Calculated properties

LC-ωPBE-D3(BJ)/SMD//B3LYP-D4 run on aqueous oxidation of the Si-H bond of Si(SiH3)(NH2)(OH)-H (a cluster model of silicon with nitrogen) by H2O2, 3 further explicit waters, etchant at 1 mol/L, multistep oxidation (remark: this method missed its lab check; probably overstates the barrier, as another protonated group would leave first) finished: Gibbs energy barrier at 25 °C (largest rise from the reactants or any minimum reached first) = 107.5 kJ/mol, log10 of the Eyring rate per bond in s⁻¹ (25 °C, 1 mol/L of etchant) = -6.0
DLPNO-CCSD(T)/CBS//B3LYP-D4 plus ωB97M-V/SMD solvation run on aqueous-phase Si–H hydrolysis of SiH3-H by H2O, 3 further explicit waters, in pure water, direct path with no adduct (remark: this method missed its lab check) finished: Gibbs energy barrier at 25 °C (largest rise from the reactants or any minimum reached first) = 144.6 kJ/mol, log10 of the Eyring rate per bond in s⁻¹ (25 °C, in pure water) = -12.5
LC-ωPBE-D3(BJ)/SMD//B3LYP-D4 run on hydrolytic B-O cleavage of B(OH)2-OSi(OH)3 (a cluster representing borosilicate glass) by aqueous acid (H3O⁺), no further explicit waters, etchant at 1 mol/L, associative path (remark: this method missed its lab check; with so few waters the separated reactants lie too high, so the etchant seems too reactive) finished: Gibbs energy barrier at 25 °C (largest rise from the reactants or any minimum reached first) = 81.1 kJ/mol, log10 of the Eyring rate per bond in s⁻¹ (25 °C, 1 mol/L of etchant) = -1.4
LC-ωPBE-D3(BJ)/SMD//B3LYP-D4 run on Ge(GeH3)(SiH3)(OH)-SiH3 + HO2⁻ reaction in aqueous solution (Ge–Si bond oxidation, SiGe cluster model), 3 further explicit waters, etchant at 1 mol/L, multistep oxidation (remark: this method missed its lab check; ωB97M-V's barriers for Ge and SiGe are far above those from measured etch rates) finished: Gibbs energy barrier at 25 °C (largest rise from the reactants or any minimum reached first) = 75.1 kJ/mol, log10 of the Eyring rate per bond in s⁻¹ (25 °C, 1 mol/L of etchant) = -0.4
LC-ωPBE-D3(BJ)/SMD//B3LYP-D4 run on silicon nitride wet-etch step in which aqueous H3O⁺ breaks the Si-N bond of the model cluster Si(NHSiH3)2F-NHSiH3 by acid hydrolysis, 3 further explicit waters, etchant at 1 mol/L, an alternative to the lowest path found, associative path (remark: this method missed its lab check; ωB97M-V's Si-N barriers are far below those from measured etch rates) finished: Gibbs energy barrier at 25 °C (largest rise from the reactants or any minimum reached first) = 53.8 kJ/mol
ωB97M-V/SMD//B3LYP-D4 run on oxidation of Si(OH)3-SiH3 (a cluster analogue of silicon) at its Si-Si linkage by H2O2 plus HF in aqueous media, 3 further explicit waters, etchant at 1 mol/L, its parts already together, an alternative to the lowest path found, multistep oxidation (remark: this method missed its lab check) finished: Gibbs energy barrier at 25 °C (largest rise from the reactants or any minimum reached first) = 105.3 kJ/mol
PBE0-D3(BJ)/SMD//B3LYP-D4 run on silicon oxidation by aqueous H2SO5 in the cluster approximation (Si-Si bond of Si(SiH3)2(OH)-SiH3), 3 further explicit waters, etchant at 1 mol/L, its parts already together, an alternative to the lowest path found, one-step oxidation (remark: this method missed its lab check) finished: Gibbs energy barrier at 25 °C (largest rise from the reactants or any minimum reached first) = 95.1 kJ/mol
r2SCAN-D4/SMD//B3LYP-D4 run on the aqueous cleavage of the Si-N bond of Si(CH3)3-NHSiH3 (a cluster model of SiCN) by HF with H3O⁺, 3 further explicit waters, etchant at 1 mol/L, its parts already together, direct path with no adduct (remark: this method missed its lab check; ωB97M-V's Si-N barriers are far below those from measured etch rates) finished: Gibbs energy barrier at 25 °C (largest rise from the reactants or any minimum reached first) = 28.2 kJ/mol, log10 of the Eyring rate per bond in s⁻¹ (25 °C, 1 mol/L of preassociated etchant) = 7.9
ωB97M-V/C-PCM//B3LYP-D4 run on the aqueous cleavage of the Si-O bond of Si(OH)3-OSi(OH)3 (a cluster model of SiO2) by OH⁻, 3 further explicit waters, etchant at 1 mol/L, associative path (remark: this method missed its lab check) finished: Gibbs energy barrier at 25 °C (largest rise from the reactants or any minimum reached first) = 46.2 kJ/mol, log10 of the Eyring rate per bond in s⁻¹ (25 °C, 1 mol/L of etchant) = 4.7
ωB97M-V/SMD//B3LYP-D4 run on hydrolytic Si–Cl bond cleavage by aqueous acid (H3O⁺) in the Si(SiH3)3–Cl cluster model of halogen-etched Si, 3 further explicit waters, etchant at 1 mol/L, associative path (remark: this method missed its lab check; probably too high, as the hydronium must stay beside the bond) finished: Gibbs energy barrier at 25 °C (largest rise from the reactants or any minimum reached first) = 78.2 kJ/mol, log10 of the Eyring rate per bond in s⁻¹ (25 °C, 1 mol/L of etchant) = -0.9, log10 of the second-order Eyring rate constant per bond in L mol⁻¹ s⁻¹ (25 °C, dilute limit) = -0.9
LC-ωPBE-D3(BJ)/SMD//B3LYP-D4 run on aqueous-phase rupture of the Si–O linkage by the HF2⁻ ion in titanium silicate modeled as the cluster Si(OH)3-OTi(OH)3, 3 further explicit waters, etchant at 1 mol/L, an alternative to the lowest path found, associative path (remark: this method missed its lab check; the metal has fewer neighbors than in many solids, so may react far more easily than its film; the metal may hold too few waters; forms with a further bridge, which can be much lower, were left out) finished: Gibbs energy barrier at 25 °C (largest rise from the reactants or any minimum reached first) = 56.6 kJ/mol
PBE0-D3(BJ)/SMD//B3LYP-D4 run on aqueous Si–O bond cleavage by H2O, assisted by HF, in the low-k organosilicate model cluster Si(CH3)(OH)2-OSiH3, 3 further explicit waters, etchant at 1 mol/L, direct path with no adduct (remark: this method missed its lab check) finished: Gibbs energy barrier at 25 °C (largest rise from the reactants or any minimum reached first) = 92.9 kJ/mol, log10 of the Eyring rate per bond in s⁻¹ (25 °C, 1 mol/L of etchant) = -3.5